DFT results

When Cs6BiH2I (Imm2) is calculated with r2SCAN+rVV10, the calculated minimum direct band gap is 0.62 eV. When Ho5O5Br3Cl2 (R-3m) is calculated with DFT-HSE06 (remark: 4f levels left out), the calculated minimum direct band gap is 5.30 eV. When MnBi (NiAs type, P63/mmc) is measured, the ordered moment is 3.8 μB (powder, for Mn, 293 K, magnetic form factor extrapolated to zero scattering vector, neutron diffraction). When MnBi (P63/mmc) is measured, the saturation magnetisation is 0.855 T. We ran r2SCAN+rVV10 on MnBi (P4/nmm) and found that its largest site-resolved magnetic moment is 4.21 μ_B, its net magnetization is 0.82 T, its magnitude of the spin polarisation of the Fermi-level density of states is 100 % and its energy by which FM order is favored over the best competing order is 10 meV per magnetic atom. When TiSnS3 (Pnma) is calculated with r2SCAN+rVV10, the formation enthalpy is -1.1 eV atom⁻¹.